With r2SCAN meta-GGA, we obtain for V2Tc2CoSi in P-3m1 a G-modulus of 130 GPa and a Young modulus of 331 GPa.

Calculations on orthorhombic Lu2W2O9 in No. 36 with r2SCAN meta-GGA yield a G-modulus of 62 GPa and a Young modulus of 159 GPa.

Calculations on rhombohedral LaBiAl2O6 in No. 146 with r2SCAN meta-GGA yield a G-modulus of 109 GPa and a Young modulus of 272 GPa.

Calculations on rhombohedral TiVB2C in No. 166 with r2SCAN meta-GGA yield a G-modulus of 239 GPa and a Young modulus of 560 GPa.

Calculations on rhombohedral K3SbSe3S in No. 161 with r²SCAN+rVV10 yield a G-modulus of 7 GPa and a Young modulus of 19 GPa.

With r2SCAN meta-GGA, we obtain for YFe2Co5B2 in Cmmm a G-modulus of 114 GPa and a Young modulus of 285 GPa.

With r²SCAN+rVV10, we obtain for triclinic Bi4O7 in No. 2 a G-modulus of 43 GPa and a Young modulus of 111 GPa.

With DFT (PBEsol), we obtain for hexagonal ScRuSi in No. 189 a G-modulus of 104 GPa and a Young modulus of 260 GPa.

Calculations on cubic Cu16O7N in No. 217 with r2SCAN meta-GGA yield a G-modulus of 6 GPa and a Young modulus of 17 GPa.

With r2SCAN meta-GGA, we obtain for monoclinic Zn19Hf20N40 in No. 8 a G-modulus of 85 GPa and a Young modulus of 220 GPa.

With r²SCAN+rVV10, we obtain for cubic Sr4Bi6O19 in No. 197 a G-modulus of 34 GPa and a Young modulus of 83 GPa.

Calculations on orthorhombic Ba2Sr4Y3W6N18 in No. 71 with r2SCAN meta-GGA yield a G-modulus of 79 GPa and a Young modulus of 202 GPa.

With r2SCAN meta-GGA, we obtain for monoclinic CsLi2TaSi4O12 in No. 5 a G-modulus of 44 GPa and a Young modulus of 107 GPa.

With r2SCAN meta-GGA, we obtain for Fe9Zn in Cmmm a G-modulus of 63 GPa and a Young modulus of 167 GPa.

Calculations on double perovskite Ba2CdTeO6 with r2SCAN meta-GGA yield a G-modulus of 63 GPa and a Young modulus of 163 GPa.

Calculations on hexagonal Co4IrPd4 in No. 194 with r2SCAN meta-GGA yield a G-modulus of 88 GPa and a Young modulus of 232 GPa.

Calculations on tetragonal CdZn2Sn3N6 in No. 122 with r²SCAN+rVV10 yield a G-modulus of 60 GPa and a Young modulus of 158 GPa.

With r²SCAN+rVV10, we obtain for orthorhombic Ag2GeTeS2 in No. 44 a G-modulus of 12 GPa and a Young modulus of 35 GPa.

With r2SCAN meta-GGA, we obtain for monoclinic Al2Si2O7 in No. 14 a G-modulus of 121 GPa and a Young modulus of 299 GPa.

Calculations on monoclinic ordered In0.8Ga0.2Te in No. 8 with r²SCAN+rVV10 yield a G-modulus of 14 GPa and a Young modulus of 34 GPa.

Calculations on SrRuGe3 in I4mm with r2SCAN meta-GGA yield a G-modulus of 24 GPa and a Young modulus of 67 GPa.

With r2SCAN meta-GGA, we obtain for Ti3NbGaGe7 in Imm2 a G-modulus of 84 GPa and a Young modulus of 206 GPa.

With r2SCAN meta-GGA, we obtain for trigonal CsLuSc2Zr2N6 in No. 164 a G-modulus of 97 GPa and a Young modulus of 243 GPa.

With r²SCAN+rVV10, we obtain for hexagonal LaAl3C3 in No. 194 a G-modulus of 125 GPa and a Young modulus of 294 GPa.